DFT results

## Ti3Re8Al [P3m1, no. 156], +1.5% equibiaxial strain in (0001)
SOGGA results
remark: doubtful: the average over energy may be far from the value at the Fermi level itself, and can even change the other way
density of states within about 0.4 eV of the Fermi energy: 0.833 states/eV per atom